First-principles data

Calculations on Mg on Si's site next to interstitial K in α-quartz SiO2 in P3221 (charge 0, spin 1/2, about C1 symmetry, nucleus: Si with 4 O at 1.59 to 1.66 Å, 3.65 Å from the atom with the most spin) with HSE06 (remark: HSE06, which gave the structure, may spread the hole too far; the isotropic part lacks core polarization) yield a principal ²⁹Si hyperfine value (smallest in size) of 1.32 MHz, a principal ²⁹Si hyperfine value (middle in size) of 7.10 MHz and a principal ²⁹Si hyperfine value (largest in size) of 7.58 MHz. Calculations on Zn_Si in 3C-SiC in F-43m (3C polytype, charge 0, spin 1, about C3v symmetry, nucleus: C with 4 Si at 1.89 to 1.90 Å, 2.96 Å from the atom with the most spin, mean of 6 alike) with DD-PBE0 on HSE06 geometries yield an isotropic ¹³C hyperfine coupling a of 5.14 MHz, an axial ¹³C hyperfine coupling b (A∥ = a + 2b) of 2.64 MHz and a net spin on the atom (in its Voronoi cell) of 0.047 electrons. With r2SCAN-D4/SMD//B3LYP-D4, we obtain for aqueous Si–O hydrolysis (cluster: Si(OSiH3)3-OH, model for: SiO2, reagent: H2O, assisting species: NH3) (3 additional explicit water molecules, 1 M etchant, associative mechanism) (remark: this method missed its lab check; the change with temperature is unreliable) a log10 of the Eyring rate per bond in s⁻¹ (80 °C, 1 mol/L of etchant) of 2.7. Calculations on an As dangling bond backed by one each of As, Ga and In, with an Br atom added, near the interface of Al2O3 on As-terminated In0.5Ga0.5As(001) (in the In0.5Ga0.5As, 0.9 Å away from interface 1 with Al2O3, top (001) face, arsenic termination) with r2SCAN (remark: one site in one model; the carrier is trapped on other atoms nearby; the site was built around H, so may be tight; a lower structure may be missing; the passivant also bonds to other atoms; not checked against measurements) yield a binding energy (positive if bound) relative to a free Br atom (charge 0 before and after) of 2.16 eV.